Simulation summary

AlGa$_3$P$_4$ (Amm2, orthorhombic) by DFT (PBE) -> lattice constant a 3.895 Å, b-axis length 7.789 Å, c-axis length 11.01 Å
Ag$_3$LiO$_2$ (Ibam, orthorhombic), Zn$_{Li}$, 1 out of 4 by DFT (PBEsol) -> lattice constant a 5.969 Å, b-axis length 9.927 Å, c-axis length 5.655 Å, mean dopant–neighbour distance over the 4 closest atoms 2.009 Å, volume change per atom 2.408 %
ZnMgSe$_2$ (P3m1, trigonal), Ga$_{Mg}$, 11.1% Ga-doped by r2SCAN meta-GGA -> lattice constant a 4.105 Å, c-axis length 6.747 Å, mean dopant–neighbour distance over the 4 closest atoms 2.554 Å, volume change per atom 0.401 %
B3As2Sb (P3m1) by DFT (PBEsol) -> lattice constant a 3.485 Å, c-axis length 8.547 Å
Fe$_3$Re (P6$_3$/mmc, hexagonal), Cd$_{Re}$, 16.7% Cd-doped by DFT (PBEsol) -> lattice constant a 5.059 Å, c-axis length 4.032 Å, mean dopant–neighbour distance over the 12 closest atoms 2.578 Å, volume change per atom 1.995 %
Sc2AlN3 (Immm) by DFT (PBE) -> lattice constant a 3.084 Å, b-axis length 4.459 Å, c-axis length 9.228 Å, density ρ 4.159 g/cm3, mean NN distance 2.141 Å, minimum nearest-neighbour distance 2.108 Å
TaKO$_3$ (Pm$\bar{3}$m, cubic), Pb$_{K}$, 25% Pb-doped by r2SCAN meta-GGA -> lattice constant a 4.012 Å, mean dopant–neighbour distance over the 12 closest atoms 2.812 Å, volume change per atom 1.181 %
Ge$_6$Si (P1, triclinic) by DFT (PBEsol) -> lattice constant a 3.999 Å, b-axis length 6.912 Å, c-axis length 11.96 Å
Ta$_2$PdS$_2$Se$_4$, free-standing 2D crystal by DFT (PBE) -> lattice constant a 3.358 Å, b-axis length 9.561 Å, mean NN distance 2.490 Å, thickness d from the bottommost to the topmost atom 3.723 Å, average distance between Pd and its 4 nearest neighbours 2.448 Å
PdTeSe (P3m1, trigonal) by DFT (PBE) -> lattice constant a 3.957 Å, c-axis length 5.019 Å
GaAlCu$_2$O$_4$ (P$\bar{3}$m1, trigonal), Na$_{Cu}$, 1 out of 8 by DFT (PBE) -> lattice constant a 2.958 Å, c-axis length 11.58 Å, mean dopant–neighbour distance over the 2 closest atoms 2.052 Å, volume change per atom 1.521 %
β-MoGe2 (I4/mmm), Ti substituting for Mo, 1 in 9 by DFT (PBE) -> lattice constant a 3.338 Å, c-axis length 8.314 Å, mean dopant–neighbour distance over the 10 closest atoms 2.745 Å, volume change per atom 0.572 %
ZnCu$_4$ (I4/m, tetragonal) by DFT (PBE) -> lattice constant a 5.800 Å, c-axis length 3.686 Å
alpha-cristobalite GeO$_2$ by DFT (PBE) -> lattice constant a 5.078 Å, c-axis length 7.313 Å; vs expt.: a = 4.99, c = 7.06 Å (α-cristobalite type)
Nb$_2$Ta$_3$C$_5$ (C2/m, monoclinic), Hf$_{Ta}$ (site 2 of 2), 11.1% Hf-doped by r2SCAN meta-GGA -> lattice constant a 10.03 Å, b-axis length 4.480 Å, c-axis length 7.089 Å, mean dopant–neighbour distance over the 6 closest atoms 2.263 Å, volume change per atom 0.630 %
LiCo2 (P63/mmc), Ni substituting for Co (site 1 of 2), 4.17% Ni by DFT (PBEsol) -> lattice constant a 4.658 Å, c-axis length 7.582 Å, mean dopant–neighbour distance over the 6 closest atoms 2.359 Å, volume change per atom -0.018 %
tetragonal WO3 (P4/ncc), V substituting for W, 1 in 8 by DFT (PBEsol) (remark: doubtful: the cells may differ in a second way, such as a distortion that only some of them made, so their differences needn't come from the stated change) -> lattice constant a 5.370 Å, c-axis length 7.618 Å, mean dopant–neighbour distance over the 5 closest atoms 1.853 Å, volume change per atom 1.005 %
Al2Sc5N7 (I-4m2), C substituting for N (site 3 of 4), 7.14% C by DFT (PBEsol) -> lattice constant a 3.344 Å, c-axis length 33.14 Å, mean dopant–neighbour distance over the 4 closest atoms 2.087 Å, volume change per atom 1.006 %
Co$_2$GeSi (P2$_1$, monoclinic) by DFT (PBE) -> lattice constant a 4.535 Å, b-axis length 4.538 Å, c-axis length 4.551 Å, density ρ 7.752 g/cm3, mean NN distance 2.345 Å, β (conventional cell) 90.61 deg
α-AuSe (C2/m), S substituting for Se (site 1 of 2), 1 in 12 by r2SCAN+D3(BJ) -> lattice constant a 12.23 Å, b-axis length 3.707 Å, c-axis length 8.429 Å, mean dopant–neighbour distance over the 3 closest atoms 2.370 Å, volume change per atom -0.707 %
B2 CuPd (Pm$\bar{3}$m, cubic) by DFT (PBEsol) -> lattice constant a 2.962 Å, density ρ 10.87 g/cm3, mean NN distance 2.565 Å, minimum nearest-neighbour distance 2.565 Å; vs expt.: a = 2.99 Å (CsCl type)
Mo$_3$WS$_5$Se$_3$ (Cm, monoclinic), Cr$_{Mo}$ (site 1 of 3), 1 out of 6 by PBE+D3(BJ) (remark: doubtful) -> lattice constant a 25.25 Å, b-axis length 3.186 Å, c-axis length 5.513 Å, mean dopant–neighbour distance over the 6 closest atoms 2.383 Å, volume change per atom -0.976 %
GaAs, Ge$_{Ga}$, 1 out of 16 by DFT (PBE) -> lattice constant a 5.789 Å, mean dopant–neighbour distance over the 4 closest atoms 2.537 Å, volume change per atom 1.127 %
B$_6$N$_3$AsP$_2$ (Cm, monoclinic), Ge$_{P}$ (site 2 of 2), 1 out of 4 by DFT (PBEsol) -> lattice constant a 15.42 Å, b-axis length 2.847 Å, c-axis length 4.882 Å, mean dopant–neighbour distance over the 4 closest atoms 1.976 Å, volume change per atom 1.044 %